First-principles data

Q: What does r2SCAN give for a missing O atom neighboring Hf at the La position in hexagonal lanthanum(III) oxide (P3̄m1, trigonal) (charge +3, on the O site with 4 La at 2.37 to 2.45 Å, atom: Hf with 6 O at 2.12 to 2.16 Å, part of the defect)?
A: The ground-state partial charge on hafnium from Bader analysis is 2.59 e.

Q: What does r²SCAN on r²SCAN+rVV10 geometries give for a Hf atom (in C9H23HfN3; bonded to 3 N, and to 2 O of the surface) of the adsorbed product of the step O-Hf(NEtMe)3* + O → O-Hf(NEtMe)2(NMeCHMe)* + OH (earlier: Hf(NEtMe)4 binds at O-H and loses NEtMe as HNEtMe) on hydroxylated monoclinic HfO₂ (1̄11) facet with 2.3 terminal OH and 2.3 μ-OH groups per nm² (areal coverage of 0.76 per square nanometer) (remark: the product may have lower forms)?
A: The Bader effective charge of hafnium in the ground state is 2.39 e, the Hf Bader charge (core-hole state, incl. hole charge) is 2.33 e, the ground-state spin moment on the hafnium atom is 0.14 μ_B, the local spin moment of Hf in the presence of the core hole is 0.54 μ_B and the core-hole-induced increase in the adsorbate's Bader electron count (overestimates CT) is 0.34.

Task: estimate the r2SCAN result for a substitutional Hf impurity in metallic silver (Fm3̄m, cubic).
Answer: q_Bader(Hf) 1.67 e, Hf site moment, m(Hf) 0 μ_B and minimum Hf-Ag distance 2.91 angstrom

Task: estimate the r2SCAN result for vacancy-mediated Hf diffusion in tungsten hemicarbide (P3̄1m, trigonal) (replacing tungsten, with a tungsten-site vacancy as its partner).
Answer: Bader charge of Hf in the lowest-energy configuration 1.67 e, local magnetic moment on Hf in the most stable configuration 0 μ_B, defect relaxation volume in the ground state 0.2 Å3 and closest Hf-C contact in the lowest-energy structure 2.18 angstrom

Task: estimate the r²SCAN on r²SCAN+rVV10 geometries result for a Hf atom (in C6H18HfN3; bonded to 2 N and 2 H, and to 2 Ge of the surface) of the adsorbed product of the step Hf(NMe2)3* → Hf(NMe2)2* + NMe2* (earlier: Hf(NMe2)4 dissociates at its bond to NMe2) on p(2×2) asymmetric-dimer reconstruction of clean Ge(100) (areal coverage of 0.78 per square nanometer) (remark: the product may have lower forms; less sure, as electrons probably drifted into a level that the hole pulls down).
Answer: Hf Bader charge (core-hole state, incl. hole charge) 1.66 e and core-hole-induced increase in the adsorbate's Bader electron count (overestimates CT) 0.83

Task: estimate the r2SCAN result for Hf at the Al position neighboring Ca at the Al position in alpha-aluminium oxide (charge -2, atom: Hf with 6 O at 2.03 to 2.20 Å and 1 Al at 2.57 Å, part of the defect).
Answer: ground-state partial charge on hafnium from Bader analysis 1.72 e

Q: What does r2SCAN give for cleavage along a (111) plane doped with Hf at Ir sites in iridium (Fm3̄m, cubic) (3.91 Hf atoms/nm² (1 per 4 primitive in-plane cells), charge-neutral supercell, cleavage plane between atomic layers 2.22 Å apart, Hf in the crystal prior to cleavage)?
A: The q_Bader(Hf) is 1.83 e, the minimum Hf-Ir distance is 2.718 angstrom and the elongation along the sheet normal is 0.12 angstrom.

Task: estimate the r²SCAN on r²SCAN+rVV10 geometries result for a Hf atom (in C6H17HfN2O; bonded to 2 N and O, and to 2 O of the surface) of the adsorbed product of the step O-Hf(NEtMe)3* + H2O → O-Hf(NEtMe)2(OH)* + HNEtMe (earlier: Hf(NEtMe)4 binds at O-H and loses NEtMe as HNEtMe) on a-Ta₂O₅ functionalized with OH at 4.7 groups/nm² (areal coverage of 0.79 per square nanometer) (remark: one small patch, and a learned potential made the glass; the surface is metastable, as it has a lower form; the product may have lower forms).
Answer: Bader effective charge of hafnium in the ground state 2.49 e, Hf Bader charge (core-hole state, incl. hole charge) 2.56 e and core-hole-induced increase in the adsorbate's Bader electron count (overestimates CT) 0.26

Q: What does r2SCAN give for Hf on Si's site next to a vacancy of O in α-quartz SiO2 (P3221) (charge +2, atom: Hf with 6 O at 1.88 to 2.59 Å, part of the defect)?
A: The ground-state partial charge on hafnium from Bader analysis is 2.58 e.

Task: estimate the r2SCAN result for a missing O atom neighboring a Si antisite on the Hf site in zircon-type hafnium(IV) silicate (charge state 0).
Answer: Hf Bader charge (one atom, 2.8 Å from the defect center) 2.62 e, O Bader charge (one atom, 2.9 Å from the defect center) -1.59 e, Si Bader charge (one atom, 3.1 Å from the defect center) 3.18 e, mean Bader charge per atom for 2 O atoms lying 3.3 Å from the defect center -1.48 e, O Bader charge (one atom, 3.7 Å from the defect center) -1.47 e and mean Bader charge per atom for 2 O atoms lying 3.8 Å from the defect center -1.46 e

Task: estimate the r2SCAN result for Hf on Si's site in TiSi2 (Cmcm) (the lowest of the inequivalent sites).
Answer: q_Bader(Hf) 0.91 e, Hf site moment, m(Hf) 0 μ_B, Ω_rel 13.2 Å3, minimum Hf-Si distance 2.67 angstrom and minimum Hf-Ti distance 2.71 angstrom

Task: estimate the r2SCAN result for Hf at the W position in tungsten silicide (I4/mmm, tetragonal).
Answer: q_Bader(Hf) 1.19 e, Hf site moment, m(Hf) 0 μ_B, Ω_rel 6.2 Å3, minimum Hf-Si distance 2.62 angstrom and minimum Hf-W distance 3.23 angstrom